Computed values

With r2SCAN+rVV10, we obtain for Fe_5 on single-layer MoS₂ (lowest in energy among the heaped or upright isomers) a closest Fe···Fe contact within the cluster of 2.31 angstrom, a shortest adsorbate–S(surface) distance of 2.18 angstrom, a net Bader charge of the cluster of 1.75 e, a cluster net spin magnetic moment from Hirshfeld analysis of 13.0 μB and an E_adh (vs. isolated cluster at its as-adsorbed geometry, positive if bound) of 3.74 eV.

With CCSD(T)//ωB97X-D3(BJ), we obtain for gaseous CoMe (name: methylcobalt) (remark: not checked against measurements; spin-contaminated; a ground state's spin is unsure) an adiabatic electron affinity EA_ad of 0.66 eV.

With DD-RSH-CAM, we obtain for interstitial Ru in cubic BAs in F-43m (remark: a lower state may be missing; this method missed its lab check) a most positive stable charge of 1 e.

Calculations on the band of the Si-H stretch of SiH3 bonded to Si (2 modes per cell) at the reacting site after the step Si2H6(g) → Si2H5* + H* (at two bonded surface atoms (bare Si and bare Si)) on (110)-oriented silicon with hydrogen surface termination outside the reaction site (lateral cell size 1.3 nm²) with r2SCAN+rVV10 (remark: not checked against measurements; this method's intensities are noisy on Si and Ge, and weak ones by twofold or more; the product may have lower forms) yield an IR intensity per cell from the dynamic dipole normal to the surface of 67 km/mol.

Calculations on the gas-phase reaction CH3CH(CH3)NCHCHO → CH3CHNCHCHO + CH3 with r2SCAN-D4//PBE0-D3(BJ) yield a heat of reaction, ΔH, at 298 K of 246.2 kJ mol⁻¹.

Calculations on the etch step CH3F(g) → CH3 (on 1 O) + F (on 1 Al) (CH3F breaking its C-F bond) on clean (0001)-oriented α-Al₂O₃ slab (lateral cell area of 1.37 nm²) with r2SCAN+rVV10 yield a q_Bader(O, reacting atom) at the TS of -1.72 e, a q_Bader(Al, reacting atom) at the TS of 2.59 e, a q_Bader(C, reacting atom) at the TS of 0.11 e and a q_Bader(F, reacting atom) at the TS of -0.81 e.

Calculations on the reaction Ru(EtCp)(dmpd) → Ru(dmpd)* + EtCp* (Ru(EtCp)(dmpd) = (2,4-dimethylpentadienyl)(ethylcyclopentadienyl)ruthenium) at a full inhibitor layer of 3-hexyne (bound by hexyne → C6H9* + ½ H2; 2.8 per nm²) on bare (100) face of TiN (surface cell area 1.78 nm², p = 10 Pa) with transition-state theory on rev-vdW-DF2//r2SCAN+rVV10 (remark: not checked against measurements; a surface atom is drawn up, over an unknown barrier; from a constrained structure, not a true saddle; with estimated vibrations) yield an Arrhenius activation energy of the reaction from the adsorbed state at 250 °C of 5.19 eV, a log10 of the forward rate constant from the adsorbed state (s⁻¹) at 250 °C of -36.1 and a base-10 logarithm of the reactive sticking coefficient, 250 °C of -49.0.

With r²SCAN, we obtain for an O atom (bonded to 1 In and 2 Ga; 2.81 Å from the defect) at an O vacancy holding one H (charge +1; as H on metal; the missing O was bonded to 1 In, 1 Ga and 1 Zn; nearest metals Ga at 1.7 Å, Zn at 2.0 Å, In at 2.3 Å, Ga at 2.8 Å and Ga at 3.3 Å) in low-density amorphous InGaZnO₄ (5.53 g/cm³) (remark: such values missed their lab check; a learned potential made the glass; includes a lasting rearrangement of the glass) a NQCC C_Q for ¹⁷O of 6.24 MHz and an electric-field-gradient (EFG) asymmetry η of 0.34.